Computed values

GGA-PBEsol run on α-WC, W-site Pb (Pb_W), sublattice concentration 1/18 finished: density of states within about 0.4 eV of the Fermi level = 0.200 states/eV per atom